First-principles data

Calculations on rhombohedral ZrMoSi2 (space group R-3m, no. 166) with PBE yield a N(E) within ~0.2 eV of EF of 0.656 states/eV per atom, an average electron speed at the Fermi level of 3.237 10⁵ m/s, an arithmetic mean of the Voigt and Reuss shear moduli of 43.14 GPa, a Hill Young's modulus EH of 117.4 GPa, a stiffness matrix element C11 of 206.4 GPa and a stiffness matrix element C12 of 94.55 GPa.